First-principles data

[SevenNet-l3i5 (machine-learned potential)] B2 IrAl: V/N = 14 Å3/atom
[HSE] BiAs (bismuth arsenide) (space group R3m, #160): theoretical band gap E_g = 0.0 eV
[r²SCAN] TaP (tantalum phosphide) (space group P-6m2, #187): lowest ω_opt(Γ) (< 0 if imaginary) = 321.2 cm⁻¹
[PET-MAD-S 1.6 (machine-learned potential)] HgSiN2 (space group R-3m, #166), at 2.5 GPa: V/N = 10 Å3/atom
[GGA-PBE] SiO2 (space group P6222), +2% uniaxial strain along [11-20], other dimensions held: strain energy = 3.189 meV atom⁻¹, tension-positive uniaxial stress = 3.946 GPa
[GGA-PBE] Tl5AgSe3 (thallium silver selenide) (space group P-62m, #189) (remark: doubtful): unit-cell parameter c = 4.365 Å
[revPBE+D3(BJ)] InAlSe3 (indium aluminum selenide) (space group P63/mmc, #194) (remark: doubtful): electronic DOS in a window of about ±0.2 eV centered on the Fermi energy = 0.011 states/eV per atom
[GGA-PBEsol] Cu (space group Fm-3m, #225): C44 = 93.05 GPa, Voigt-Reuss-Hill Poisson ratio ν_VRH = 0.342, speed of sound (longitudinal, polycrystalline) = 5.167 km/s, transverse acoustic velocity v_T in polycrystalline form = 2.529 km/s, θ_D^el = 375.9 K; vs measured: C44 = 75.3 GPa (fcc), Poisson's ratio = 0.35 (fcc, 293 K), longitudinal speed of sound = 4.7 km/s (polycrystal, 293 K), transverse speed of sound = 2.27 km/s (298 K), Debye temperature = 343 K (low-temperature value)